Computed values

hybrid DFT (HSE06) run on Cs2CaI4 in I4/mmm, (100) surface, 9.1 Å film finished: specific surface energy = 0.11 J m⁻²
rigid-ion Morse (force field) run on calcium titanate in R-3, (10-11) surface, 8.7 Å film finished: specific surface energy = 1.40 J m⁻²
r²SCAN+D4 run on K4AgCl5 in I4, (100) surface, 14.3 Å film (remark: doubtful: it includes the strain energy of another functional's geometry) finished: specific surface energy = 0.24 J m⁻²
hybrid DFT (HSE06) run on IrV8 in I4/mmm, (100) surface, 13.3 Å film (remark: doubtful: it includes the strain energy of another functional's geometry) finished: specific surface energy = 3.15 J m⁻²
DFT (r2SCAN) run on Ir3Ti4 in P-1, (001) surface, 11.7 Å film finished: specific surface energy = 2.05 J m⁻²
PET-OMAD-S (machine-learned potential) run on CuMo in P4/mmm, (101) surface, 8.7 Å film finished: specific surface energy = 2.23 J m⁻²
optB88-vdW run on S3SeSnTi in Imm2, (110) surface, 5.0 Å film (remark: doubtful: it includes the strain energy of another functional's geometry) finished: specific surface energy = 0.43 J m⁻²
DFT (LDA) run on sodium bifluoride in Pnnm, (001) surface, 5.2 Å film (remark: doubtful: it includes the strain energy of another functional's geometry) finished: specific surface energy = 0.57 J m⁻²
BEEF-vdW run on CoRuSi2Ta2 in R-3m, (11-20) surface, 3.9 Å film (remark: doubtful: it includes the strain energy of another functional's geometry) finished: specific surface energy = 1.97 J m⁻²
DFT (r2SCAN) run on Au2SnY2 in P42/mnm, (101) surface, 10.7 Å film finished: specific surface energy = 1.03 J m⁻²
DFT (LDA) run on Au3Pt in P-6m2, (11-20) surface, 5.6 Å film (remark: doubtful: it includes the strain energy of another functional's geometry) finished: specific surface energy = 1.92 J m⁻²
HSE03 run on CaLa2Zn in Immm, (001) surface, 12.3 Å film (remark: doubtful: it includes the strain energy of another functional's geometry) finished: specific surface energy = 0.97 J m⁻²